Calculated properties

Q: What does r2SCAN+rVV10 give for Na3Bi3PaSe8 [R-3m, no. 166]?
A: The Bi 6s orbital occupancy per atom is 2.0, the centroid of the occupied Bi 6s PDOS (E_VBM = 0) is -11.32 eV, the Bi 6p orbital occupancy per atom is 2.2, the Pa 6d orbital occupancy per atom is 2.4, the Pa 5f orbital occupancy per atom is 1.8 and the centroid of the occupied Pa 5f PDOS (E_VBM = 0) is -1.02 eV.

Q: What does DFT-r2SCAN give for Y3PtSn3 [C2/m, no. 12]?
A: The Sn 5p orbital occupancy per atom is 3.0 and the occupied Sn 5p band centre relative to EF is -2.69 eV.